DFT results

Crystal	System	Theory	Result
transition state of the gas-phase silylation Ni(CH2CHCH2)Cp + SiHCl3 → Ni(SiCl3)Cp + CH3CHCH2	singlet pathway	ωB97X-D3(BJ)	Ni-C distance (breaking bond) 1.98 Å; Ni-C Mayer bond order (breaking bond) 0.85; H-Si distance (breaking bond) 2.27 Å; H-Si Mayer bond order (breaking bond) 0.12; Ni-Si distance (forming bond) 2.16 Å; Ni-Si Mayer bond order (forming bond) 0.84
the transition state of the gas-phase silylation Ni(CH2CHCH2)Cp + Si2Cl6 → Ni(SiCl3)Cp + SiCl3CH2CHCH2	triplet path	ωB97X-D3(BJ)	Ni-C distance (breaking bond) 2.37 Å; Ni-C Mayer bond order (breaking bond) 0.64; Si-Si distance (breaking bond) 2.77 Å; Si-Si Mayer bond order (breaking bond) 0.50; Ni-Si distance (forming bond) 3.40 Å; Ni-Si Mayer bond order (forming bond) 0.05
gas-phase protolysis Ni(CH2CHCH2)Cp + CH3C(O)OH → Ni(CH3C(O)O)Cp + CH3CHCH2	-	ωB97X-D3(BJ)	Ni-C distance (reacting bond in the first reactant) 1.94 Å; Ni-C Mayer bond order (reacting bond in the first reactant) 1.96; Hirshfeld charge on the Ni in the first reactant 0.10 e; H-O distance (reacting bond in the second reactant) 0.97 Å; H-O Mayer bond order (reacting bond in the second reactant) 0.95